{"formula": "Zr5BN4", "sg": "I4/m", "xc": "DFT-r2SCAN", "a [Å]": 7.359, "lattice parameter c [Å]": 4.631}
{"formula": "Pt2PdIn4", "case": "(10-11) film, about 7 Å thick (on the ordered crystal's own axes), with Mg for the outermost In", "xc": "WC", "work function [eV]": 3.73}
{"formula": "(11-20) BaSrZn2SiSn surface", "sg": "P3m1", "case": "4.4 Å film", "xc": "DFT-HSE06", "computed E_gap [eV]": 0.86}
{"formula": "Mg2Cd4S4TeSe", "sg": "Cm", "xc": "MACE-MPA-0 (machine-learned potential)", "formation enthalpy [eV per atom]": -0.81}
{"formula": "BaAu3TlIn2", "sg": "Pm", "xc": "SevenNet-l3i5 (machine-learned potential)", "volume per atom [Å³ per atom]": 26.1}
{"formula": "(100) La2Ni2Sn surface", "sg": "P4/mbm", "case": "11.2 Å film", "xc": "DFT-HSE06", "remark": "doubtful: it includes the strain energy of another functional's geometry", "surface energy per unit area [J/m^2]": 1.07}
{"formula": "(010) ordered Sc0.75In0.25N surface", "sg": "Pmmn", "case": "11.3 Å film", "xc": "DFT-r2SCAN", "surface energy per unit area [J/m^2]": 1.22}
{"formula": "InAl4PAs4", "sg": "Imm2", "case": "Si replacing Al (site 2 of 4), 1 in 20", "xc": "r2SCAN+D3(BJ)-ATM", "computed widest band gap in the vicinity of the Fermi level [eV]": 1.553, "computed HOMO-LUMO energy gap ΔE_HL [eV]": 0.000}
{"formula": "(100) Ta2NbW5 surface", "sg": "I4/mmm", "case": "4.5 Å film", "xc": "DFT-PBEsol", "surface energy per unit area [J/m^2]": 3.23}
{"formula": "Fe11Si5", "sg": "Pm-3m", "xc": "TPSS", "average DOS within approximately ±0.4 eV of the Fermi level [states/eV per atom]": 0.714, "electron spin polarization in an energy window around E_F [%]": 49.48, "maximum local spin moment [Bohr magnetons]": 2.581}
{"formula": "Pb6SbSnS8", "sg": "P1", "case": "close pair", "xc": "WC", "remark": "doubtful: it includes the strain energy of another functional's geometry", "defect–defect interaction energy (negative if attractive) [eV]": 0.229}
{"formula": "ZnAl6SnN8", "sg": "P-42m", "case": "Pb replacing Al (site 3 of 3), 1 in 12", "xc": "DFT-r2SCAN", "remark": "doubtful: the moment doesn't fit the electron count, so bands are partly filled on this k-mesh", "computed widest band gap in the vicinity of the Fermi level [eV]": 0.975, "computed HOMO-LUMO energy gap ΔE_HL [eV]": 0.000}